Simulation summary

According to r²SCAN, α-Ga2O3 (R-3c) with Cl at 4.17% of the O positions and a dopant density of 2.6 × 10²¹ /cm³ (periodic array of neutral dopants, at the undoped r2SCAN lattice, site symmetry 2) (remark: not checked against measurements) has a mean nearest-neighbor distance of Cl of 2.265 Å, a shortest nearest-neighbor distance of Cl of 2.188 Å, a longest nearest-neighbor distance of Cl of 2.342 Å, a displacement of Cl from the lattice site of 0.18 Å and a mean nearest-neighbor distance of the replaced atom in the undoped host of 1.999 Å.